r2SCAN meta-GGA run on BiNaO6Ti2 in C2/c finished: mean atomic volume = 16 Å3/atom
MS1 run on AlMoV2 in P42/mmc finished: mean atomic volume = 14 Å3/atom